rhombohedral Mg$_{3}$Al$_{2}$Se$_{6}$ [R3] by PBEsol => stiffness matrix element C13 23.06 GPa, stiffness matrix element C33 68.12 GPa, stiffness matrix element C44 14.05 GPa, Voigt-Reuss-Hill Poisson ratio ν$_{VRH}$ 0.306, polycrystalline longitudinal sound velocity 3.906 km s⁻¹, v$_{t}$ (polycrystal) 2.065 km s⁻¹
FeCuSi [P63/mmc] by PBEsol (remark: not the ground state) => stiffness matrix element C13 94.80 GPa, stiffness matrix element C33 384.2 GPa, stiffness matrix element C44 59.03 GPa, largest local spin magnetic moment μ$_{spin}$ 1.305 μ_B, Voigt-Reuss-Hill Poisson ratio ν$_{VRH}$ 0.352, polycrystalline longitudinal sound velocity 6.135 km s⁻¹
tetragonal Sc$_{2}$ZrIn [P4/mmm] by HSE06 => stiffness matrix element C13 65.73 GPa, stiffness matrix element C33 88.82 GPa, stiffness matrix element C44 82.56 GPa, Voigt-Reuss-Hill Poisson ratio ν$_{VRH}$ 0.245, polycrystalline longitudinal sound velocity 5.100 km s⁻¹, v$_{t}$ (polycrystal) 2.963 km s⁻¹
trigonal KNaPH [P3m1] by AM05 => stiffness matrix element C13 3.49 GPa, stiffness matrix element C33 26.35 GPa, stiffness matrix element C44 4.26 GPa, Voigt-Reuss-Hill Poisson ratio ν$_{VRH}$ 0.283, polycrystalline longitudinal sound velocity 4.097 km s⁻¹, v$_{t}$ (polycrystal) 2.255 km s⁻¹
trigonal Fe$_{2}$In$_{3}$ [P$\bar{3}$m1] by LDA => stiffness matrix element C13 45.20 GPa, stiffness matrix element C33 228.3 GPa, stiffness matrix element C44 46.93 GPa, largest local spin magnetic moment μ$_{spin}$ 2.093 μ_B, spin-orbit-induced magnetic anisotropy energy (positive for an easy axis) 0.014 meV per atom, magneto-crystalline anisotropy energy (MAE) per volume (positive values favour an easy axis) 0.131 MJ/m³
tetragonal Ti$_{3}$Co$_{4}$ [I4/mmm] by r2SCAN => stiffness matrix element C13 106.3 GPa, stiffness matrix element C33 247.1 GPa, stiffness matrix element C44 99.15 GPa, largest local spin magnetic moment μ$_{spin}$ 1.715 μ_B, Voigt-Reuss-Hill Poisson ratio ν$_{VRH}$ 0.263, polycrystalline longitudinal sound velocity 6.331 km s⁻¹
wurtzite beryllium telluride [P6$_{3}$mc] by PBEsol => stiffness matrix element C13 23.37 GPa, stiffness matrix element C33 138.4 GPa, stiffness matrix element C44 33.30 GPa, Voigt-Reuss-Hill Poisson ratio ν$_{VRH}$ 0.225, polycrystalline longitudinal sound velocity 4.713 km s⁻¹, v$_{t}$ (polycrystal) 2.808 km s⁻¹
hexagonal BaHSeI [P6$_{3}$mc] by PBEsol => stiffness matrix element C13 11.26 GPa, stiffness matrix element C33 22.92 GPa, stiffness matrix element C44 8.18 GPa, Voigt-Reuss-Hill Poisson ratio ν$_{VRH}$ 0.382, polycrystalline longitudinal sound velocity 2.346 km s⁻¹, v$_{t}$ (polycrystal) 1.027 km s⁻¹